Simulation summary

| Crystal | Symmetry | Method | Magnetization M [μB/atom] |
|---|---|---|---|
| KNiIrF6 | Imma | r²SCAN+U | 0.0 |
| La4Fe2Sn5 | P-1 | DFT (r2SCAN) | 0.0 |
| K2EuIO6 | #225 | DFT (r2SCAN) | 0.6 |
| Mn3NpO6F2 | C2/m | r²SCAN+U | 1.2 |
| Mn-Au-In compound MnAu4In | #123 | DFT (r2SCAN) | 0.0 |
| GdAt2Cl | #12 | r²SCAN+rVV10 | 0.0 |
| SrMnSn | P4/nmm | DFT (r2SCAN) | 0.0 |
| Cs2MgU2Se6 | C2/m | r²SCAN+rVV10 | 0.4 |